## NaBaHfTaO6 (F-43m), (211) surface
r2SCAN meta-GGA results
specific surface energy: 1.43 J/m^2

## PbSeO4 (C2/c)
G0W0@r2SCAN results
calculated direct–fundamental quasiparticle gap difference (G₀W₀, electron–hole interaction neglected): 0.16 eV

## Cd2TeSe (Cmmm)
HSE06 hybrid DFT results
calculated bandgap energy: 1.52 eV

## trigonal Bi1 Lu2 O2 (P$\bar{3}$m1, #164)
r2SCAN+rVV10 results
average volume per atom: 18.1 Å^3/atom

## tetragonal Pd27 Rh3 Y10 (I4/m, #87)
DFT (PBEsol) results
average volume per atom: 16.6 Å^3/atom

## cubic Hg1 Pb1 S2 (Fd$\bar{3}$m, #227)
r2SCAN+rVV10 results
calculated density: 8.42 g/cm3
cohesive energy: 2.87 eV atom⁻¹

## tetragonal sodium bismuth sulfide (I4$_{1}$/amd, #141)
r2SCAN meta-GGA results
ε$_{elec}$ from r2SCAN: 14.26

## KMnSe2 (I-42d)
r2SCAN meta-GGA results
calculated density: 3.74 g/cm3
cohesive energy: 3.29 eV atom⁻¹
N(E$_{F}$): 0.374 per eV per atom